formula, symmetry, case, method, work function φ [eV], experiment
hexagonal tricopper silicide, "P63/mmc, no. 194", (11-20) surface plane, r2SCAN, 4.66, -
B2 CoAl, Pm-3m, (210) surface, r2SCAN, 4.33, -
orthorhombic chromium molybdenum oxide CrMoO4, "Cmmm, no. 65", (010) surface plane, r2SCAN, 5.15, -
trigonal iridium silicide Ir3Si2, "P-3m1, no. 164", (11-20) surface plane, r2SCAN, 5.11, -
tetragonal titanium manganese antimonide TiMnSb, "P4/nmm, no. 129", (001) surface plane, r2SCAN, 3.58, -
Al2Zr5N3, R-3m, (01-12) surface, r2SCAN, 3.44, -
tetragonal intermetallic MgZr3Zn4, "I4/mmm, no. 139", (114) surface plane, r2SCAN, 4.27, -
orthorhombic tantalum manganese boride TaMn2B4, "Immm, no. 71", (112) surface plane, r2SCAN, 4.65, -
tetragonal dizirconium silicide, "I4/mcm, no. 140", (103) surface plane, r2SCAN, 3.59, -
hexagonal Er5Ge3N, "P63/mcm, no. 193", (0001) surface plane, r2SCAN+rVV10, 2.82, -
V3N2, R-3c, (01-12) surface, r2SCAN, 3.41, -
tetragonal dichromium boride, "I4/mcm, no. 140", "(310) surface plane, treated as non-magnetic", r2SCAN, 4.66, Cr2B (Fddd): work function 2.46 eV (extrapolated to 0 K from linear high-temperature dependence)
hexagonal zirconium indium carbide Zr4InC3, "P63/mmc, no. 194", (10-10) surface plane, r2SCAN, 3.56, -
cubic barium cobalt hydride Ba2CoH6, "Fm-3m, no. 225", (551) surface plane, r2SCAN, 2.22, -
C36 NbZn2, P63/mmc, (11-22) surface, r2SCAN, 4.24, -
L10 PtCr, -, (101) surface plane, r2SCAN, 4.73, -